| crystal | space group | case | lab value | theory | remark | result |
|---|---|---|---|---|---|---|
| AsAlO3 | R3m | at 1.5 GPa | - | HSE06@PBE | - | calculated VBM–CBM gap 5.43 eV |
| WSn3Te8 | P-6m2 | - | - | rVV10 | - | DOS near EF (about ±0.4 eV) 0.590 states/eV per atom |
| HfSn3O8 | Pmm2 | - | - | vdW-DF-cx | doubtful: it includes the strain energy of another functional's geometry | E_f -2.14 eV/atom |
| SnSiGe2 | P6_3mc | (0001) biaxial strain, ε = +0.8% | - | MACE-MPA-0 (machine-learned potential) | - | strain energy 1.234 meV/atom; average in-plane stress (tensile positive) 0.954 GPa |
| hafnium titanate (HfTiO4) | Pc | - | HfTiO4 (orthorhombic, Pbcn): optical gap 3.42 eV (film, annealed, indirect allowed transition, XPS Hf:Ti 0.38:0.62, optical absorption) | DFT-PBEsol | - | calculated VBM–CBM gap 3.06 eV |
| Li2HfMoO4 | P-6m2 | - | - | DFT-PBEsol | - | E_f -2.24 eV/atom |
| Hg2SeS | P-4m2 | - | - | DFT (LDA) | without LO-TO splitting | highest Γ-point phonon frequency 237 cm⁻¹ |
| In3GaAs4 | Amm2 | at 4 GPa | - | DFT-PBE | - | length of lattice vector a 4.201 angstrom; b 8.420 angstrom; lattice constant c 11.90 angstrom; mass per unit volume 5.630 g cm⁻³; average nearest-neighbor distance ⟨dNN⟩ 2.533 angstrom; shortest center-to-vertex distance in the In coordination polyhedron 2.585 angstrom |